Computed values

Crystal  Case  Theory  Remark  Hf-O bond distance [angstrom]  Distance from Hf to its nearest bonded Cl neighbour [angstrom]  Maximum bond distance r_max(Hf–Cl) [angstrom]  Closest Hf–O contact distance to the surface [angstrom]  Length of the longest bond from hafnium to surface oxygen [angstrom]  z coordinate relative to the highest non-hydrogen atom of the slab without adsorbate [angstrom]
α-cristobalite SiO2(101) with 4.9 single silanols per nm²  Hf atom (in C4H9Cl2HfO; bonded to O and 2 Cl, and to 2 O of the surface) of the adsorbed product of the step O-HfCl3* + tBuOH → O-HfCl2(OtBu)* + HCl (earlier: HfCl4 binds at O-H and loses Cl as HCl), coverage 0.61 per nm²  r2SCAN+rVV10  the product may have lower forms  1.93  2.35  2.41  1.93  2.37  1.3